Task: estimate the PBE result for SnSi2Ge3 (I-4m2).
Answer: mean atomic volume 24.4 Å³ per atom

Q: What does r2SCAN give for MnZn (#221)?
A: The DOS near E_F (about ±0.2 eV) is 0.500 states/eV per atom, the average Fermi velocity is 5.856 10⁵ m/s, the near-E_F spin polarization is -44.80 % and the maximum local spin moment is 3.711 Bohr magnetons.
Experiment gives Mn0.50Zn0.50 (alloy, β1, CsCl type, Pm-3m) an ordered moment of 3.4 μB (for Mn, canted, total Mn moment, neutron diffraction).

Q: What does PET-MAD-S 1.6 (machine-learned potential) give for TiTaCAl (#160)?
A: The mean atomic volume is 14.0 Å³ per atom.

Q: What does PBE0 give for LaTeCl (#129) (-3.6% uniaxial strain along [110], other dimensions held)?
A: The calculated bandgap energy is 1.65 eV.

Q: What does PBEsol give for an isolated sheet of SnO?
A: The conduction band minimum below the vacuum level is 3.03 eV.

Task: estimate the PBE0@PBE result for BiGaS3 (#161).
Answer: calculated bandgap energy 1.87 eV

Task: estimate the SevenNet-l3i5+D3(BJ) (machine-learned potential) result for MgHgZnTe3 (#21).
Answer: ΔH_f -0.43 eV atom⁻¹

Task: estimate the LDA result for La2AlRuS6 (#123) (remark: doubtful).
Answer: maximum local spin moment 0.763 Bohr magnetons

Q: What does MACE-MPA-0 (machine-learned potential) give for Bi2FeAlO6 (#87) (remark: without LO-TO splitting)?
A: The ω_max(Γ) is 571 cm^-1.

Task: estimate the PBEsol result for MgB12C2 (#166).
Answer: ΔH_f -0.03 eV atom⁻¹

Q: What does PBE+D4 give for cinnabar (HgS)?
A: The CBM effective mass is 0.69 m₀.
In experiments on HgS (β, F-43m), the electron mass is 0.028 m_e.

Task: estimate the LDA result for an isolated sheet of BiGaSeTe2.
Answer: calculated lowest direct band-gap energy E_dir 0.902 eV

Task: estimate the MACE-MPA-0 (machine-learned potential) result for Li2NbOsS6 (R-3).
Answer: mean atomic volume 17.9 Å³ per atom

Q: What does r2SCAN give for Cd4Se3Te (#156) (+3% uniaxial strain along [0001], other dimensions held)?
A: The average nearest-neighbor distance is 2.712 Å, the minimum distance from Se to its nearest neighbors is 2.691 Å and the maximum first-shell Se–neighbour separation r_max is 2.703 Å.

Task: estimate the PBE result for Mg4Hg3O7 (#166) (remark: doubtful).
Answer: DOS near E_F (about ±0.4 eV) 0.063 states/eV per atom

Task: estimate the r2SCAN result for Sr3Ti4Cr2O15 (#5).
Answer: maximum local spin moment 2.120 Bohr magnetons

Task: estimate the PBE result for Pb2SSe (#123).
Answer: density 7.656 g/cm³, average nearest-neighbor distance 3.053 Å, a-axis length 4.320 Å, cell parameter along the c axis 6.105 Å and minimum distance from Pb to any other atom 3.053 Å

Task: estimate the r2SCAN result for wurtzite AlN (P63mc) (on the lattice of GaN).
Answer: calculated lowest direct band-gap energy E_dir 3.917 eV
Measurements on unstrained AlN (wurtzite, P63mc) find a band gap of 5.9 eV (300 K).

Task: estimate the PBE result for TiN.
Answer: DOS near E_F (about ±0.2 eV) 0.426 states/eV per atom, average Fermi velocity 7.005 10⁵ m/s, Hill shear modulus 185.1 GPa, E_VRH 454.1 GPa, elastic stiffness constant C11 577.1 GPa and elastic stiffness constant C12 127.4 GPa
In experiments on it, the shear modulus is 173 GPa (Brillouin scattering), the Young's modulus is 440 GPa, the C11 is 625 GPa (cubic) and the C12 is 171 GPa (cubic).

Task: estimate the PBE result for Cu2CdSn (#187) (-1.2% biaxial strain in the (11-20) plane).
Answer: strain component in the direction normal to (11-20) 1.823 %

Task: estimate the PBEsol result for PtCuAl (#216).
Answer: ΔH_f -0.25 eV atom⁻¹

Q: What does MACE-MPA-0 (machine-learned potential) give for Mn2HgSn (#47) (+4.5% biaxial strain in the (100) plane, other dimensions held)?
A: The strain energy E_s is 25.35 meV/atom and the avg. in-plane stress (+ = tension) is 4.607 GPa.

Task: estimate the PBE+D3(BJ) result for LiBiSCl2 (#63).
Answer: ΔH_f -1.23 eV atom⁻¹

Q: What does r2SCAN give for Pb2HfZrO6 (#99) (-1.6% biaxial strain in the (110) plane)?
A: The strain energy E_s is 7.297 meV/atom and the avg. in-plane stress (+ = tension) is -5.118 GPa.